First-principles data

Crystal; Space group; System; Functional; Remark; Result
SnGeSSe₃; No. 6; 2D slab, 2-layer-thick film; r2SCAN+D3(BJ); -; "mean distance to the nearest neighbour 2.541 Å; height between the outermost atoms 9.233 Å; mean spacing of the layers 6.099 Å"
InAlNSb; No. 160; (112̄0) slab, 5.9 Å thick film; DFT (PBE); -; "mean distance to the nearest neighbour 2.122 Å; distance between the film's outermost nuclei 4.990 Å; shortest distance between two atoms 1.802 Å"
PdAu; R-3m; (10-10) surface, 6.5 Å film; DFT (PBEsol); -; "mean distance to the nearest neighbour 2.733 Å; distance between the film's outermost nuclei 5.516 Å; shortest distance between two atoms 2.675 Å"
YAlSi; No. 63; (110) slab, 14.9 Å thick film; DFT (PBE); -; "mean distance to the nearest neighbour 2.725 Å; distance between the film's outermost nuclei 14.19 Å; shortest distance between two atoms 2.610 Å"
YScInN3; Imm2; (010) surface, 9.4 Å film; DFT (PBEsol); -; "mean distance to the nearest neighbour 2.255 Å; distance between the film's outermost nuclei 7.066 Å; shortest distance between two atoms 2.184 Å"
BaZnAsF; No. 129; (100) slab, 8.4 Å thick film; DFT (PBEsol); -; "mean distance to the nearest neighbour 2.495 Å; distance between the film's outermost nuclei 6.541 Å; shortest distance between two atoms 2.409 Å"
MgAg; R-3m; (10-10) surface, 3.4 Å film; DFT-LDA; -; "mean distance to the nearest neighbour 2.733 Å; distance between the film's outermost nuclei 2.512 Å; shortest distance between two atoms 2.710 Å"
Hg₂P₃Cl; No. 15; (001) slab, 3.7 Å thick film; DFT (PBEsol); -; "mean distance to the nearest neighbour 2.356 Å; distance between the film's outermost nuclei 2.293 Å; shortest distance between two atoms 2.177 Å"
CuSeS; No. 29; (100) slab, 12.0 Å thick film; DFT (PBE); -; "mean distance to the nearest neighbour 2.284 Å; distance between the film's outermost nuclei 10.35 Å; shortest distance between two atoms 2.213 Å"
MoWS4; Cm; sheet, 2 layers; PBE+D3(BJ); -; "mean distance to the nearest neighbour 2.403 Å; height between the outermost atoms 9.185 Å; mean spacing of the layers 6.045 Å"
2H-WS₂; -; 2D slab, 5-layer-thick film; r2SCAN+rVV10; -; "mean distance to the nearest neighbour 2.408 Å; height between the outermost atoms 28.10 Å; mean spacing of the layers 6.242 Å"
CaZn3O4; Amm2; (010) surface, 3.9 Å film; r2SCAN meta-GGA; doubtful: the cells may differ in a second way, such as a distortion that only some of them made, so their differences needn't come from the stated change; "mean distance to the nearest neighbour 1.923 Å; distance between the film's outermost nuclei 2.796 Å; shortest distance between two atoms 1.848 Å"
Nb₂W₃; No. 12; (110) slab, 8.5 Å thick film; DFT (PBEsol); -; "mean distance to the nearest neighbour 2.636 Å; distance between the film's outermost nuclei 7.232 Å; shortest distance between two atoms 2.542 Å"
MnP-type NiGe; -; (001) slab, 5.8 Å thick film; DFT (PBE); -; "mean distance to the nearest neighbour 2.353 Å; distance between the film's outermost nuclei 4.578 Å; shortest distance between two atoms 2.334 Å"
orthorhombic GeS; -; 2D slab, 4-layer-thick film; rVV10; -; "mean distance to the nearest neighbour 2.477 Å; height between the outermost atoms 18.80 Å; mean spacing of the layers 5.388 Å"
Cu₂NI; No. 119; (100) slab, 3.5 Å thick film; DFT-LDA; -; "mean distance to the nearest neighbour 1.924 Å; distance between the film's outermost nuclei 2.936 Å; shortest distance between two atoms 1.756 Å"
Pb3S2Se; I4/mmm; (110) surface, 12.0 Å film; DFT (PBEsol); -; "mean distance to the nearest neighbour 2.760 Å; distance between the film's outermost nuclei 9.032 Å; shortest distance between two atoms 2.702 Å"
HgGeSb2; R3m; (11-20) surface, 4.5 Å film; DFT (PBEsol); -; "mean distance to the nearest neighbour 2.608 Å; distance between the film's outermost nuclei 3.408 Å; shortest distance between two atoms 2.551 Å"
ordered Ga₀.₅Al₀.₅Sb; No. 160; (112̄0) slab, 6.5 Å thick film; DFT (PBEsol); -; "mean distance to the nearest neighbour 2.655 Å; distance between the film's outermost nuclei 4.904 Å; shortest distance between two atoms 2.640 Å"
TaMo; -; (010)-cut slab, ~14 Å thick ({110} of the parent cubic lattice), outermost Ta replaced by Ti; DFT (PBEsol); -; "mean distance to the nearest neighbour 2.704 Å; height between the outermost atoms 11.42 Å; distance from a replaced site to the nearest atom of the rest of the film 2.738 Å"
Ta₂O₅; No. 65; (010) slab, 6.6 Å thick film; DFT (PBE); -; "mean distance to the nearest neighbour 1.940 Å; distance between the film's outermost nuclei 4.551 Å; shortest distance between two atoms 1.893 Å"
In₂Al₃P₂As₃; No. 160; (112̄0) slab, 4.0 Å thick film; DFT-LDA; -; "mean distance to the nearest neighbour 2.385 Å; distance between the film's outermost nuclei 2.865 Å; shortest distance between two atoms 2.277 Å"
CdSnS₂; No. 123; (110) slab, 8.4 Å thick film; DFT (PBEsol); -; "mean distance to the nearest neighbour 2.697 Å; distance between the film's outermost nuclei 5.589 Å; shortest distance between two atoms 2.608 Å"
ordered TiSi₀.₅Ge₀.₅; No. 187; (010) slab, 3.5 Å thick film; DFT (PBEsol); -; "mean distance to the nearest neighbour 2.479 Å; distance between the film's outermost nuclei 2.025 Å; shortest distance between two atoms 2.468 Å"
Li₅Mg; No. 187; (112̄0) slab, 6.1 Å thick film; DFT (PBEsol); -; "mean distance to the nearest neighbour 2.962 Å; distance between the film's outermost nuclei 4.928 Å; shortest distance between two atoms 2.900 Å"
ZrVC₂; No. 166; (101̄0) slab, 3.6 Å thick film; DFT (PBEsol); -; "mean distance to the nearest neighbour 2.050 Å; distance between the film's outermost nuclei 2.471 Å; shortest distance between two atoms 1.947 Å"
Li₃AlGa₂S₆; No. 5; 2D slab, 1L; PBE+D3(BJ); -; "mean distance to the nearest neighbour 2.328 Å; height between the outermost atoms 2.674 Å; lattice constant a 5.458 Å; lattice constant b 16.37 Å"
α-cristobalite SiO2; P41212; (001) surface, 5.3 Å film; DFT (PBEsol); -; "mean distance to the nearest neighbour 1.570 Å; distance between the film's outermost nuclei 3.695 Å; shortest distance between two atoms 1.523 Å"
Heusler ZrCu2Al; Fm-3m; (110) surface, 6.6 Å film; DFT (PBEsol); -; "mean distance to the nearest neighbour 2.639 Å; distance between the film's outermost nuclei 4.389 Å; shortest distance between two atoms 2.628 Å"
Mo2SSe3; Pmn21; sheet, 1 layer; r2SCAN+D3(BJ); -; "mean distance to the nearest neighbour 2.464 Å; height between the outermost atoms 3.370 Å; lattice constant a 3.270 Å; lattice constant b 5.660 Å"
L10 PdPt; No. 123; (101) slab, 11.2 Å thick film; DFT (PBEsol); -; "mean distance to the nearest neighbour 2.728 Å; distance between the film's outermost nuclei 9.057 Å; shortest distance between two atoms 2.709 Å"
L11 CuNi; -; (112̄0) slab, 8.7 Å thick film; DFT (PBEsol); -; "mean distance to the nearest neighbour 2.410 Å; distance between the film's outermost nuclei 7.404 Å; shortest distance between two atoms 2.348 Å"